Crystal; Space group; Case; observed; Functional; Remark; Semilocal electron affinity [eV]; Semilocal ionisation energy [eV]
trigonal Ba3CdTa2O9; P-3m1; (01-12) surface plane; -; r2SCAN meta-GGA; -; 1.66; 5.80
monoclinic Au3SbSe2S2; C2; (20-1) surface plane; -; r2SCAN+rVV10; -; 4.98; 5.76
monoclinic BeP2; C2/c; (11-1) surface plane; -; r2SCAN+rVV10; about 0.5 eV less on a face of like energy; 4.08; 5.11
trigonal Sn2As2Te5; P-3m1; (0001) surface plane; -; r2SCAN+rVV10; -; 4.46; 4.58
zircon-type HoVO4; -; (100) surface plane; -; r2SCAN+rVV10; 4f levels left out; 4.71; 8.03
monoclinic SrBe(AsO4)F; Cc; (010) surface plane; -; r2SCAN+rVV10; a learned potential puts a cut that couldn't be used 0.27 J/m² lower; 4.18; 9.41
tetragonal AgInSnSe4; I-4; (110) surface plane; -; r2SCAN+rVV10; a learned potential puts a cut that couldn't be used 0.12 J/m² lower; 4.69; 5.79
galena (PbS); Fm-3m; (100) surface plane; PbS (Fm-3m): electron affinity = 4.6 eV (300 K), ionisation energy = 5 eV (photoemission threshold); r2SCAN+rVV10; -; 3.69; 4.27
rhombohedral MgZr(BO3)2; R-3; (01-12) surface plane; -; r2SCAN+rVV10; about 0.7 eV less on a face of like energy; 3.41; 8.25
monoclinic Rb2Te5; C2/m; (110) surface plane; -; r2SCAN+rVV10; -; 3.04; 3.38
warwickite-type MgGaO(BO3); -; (210) surface plane; -; r2SCAN+rVV10; -; 2.56; 6.69
chalcopyrite ZnGeP2; I-42d; (110) surface plane; ZnGeP2 (I-42d): electron affinity = 3.58 eV; r2SCAN+rVV10; -; 4.03; 5.42
wurtzite-derived orthorhombic ZnSnN2; Pna21; (010) surface plane; -; r2SCAN+rVV10; -; 5.20; 5.71
monoclinic CaSiO3; P21/c; (100) surface plane; -; r2SCAN+rVV10; -; 1.18; 6.88
ZrSiO4; I41/amd; (100) surface; -; r2SCAN meta-GGA; -; 2.93; 8.17
InGa2N3; Cmc21; (310) surface; -; r2SCAN+rVV10; about 0.4 eV more on a face of like energy; 4.36; 5.75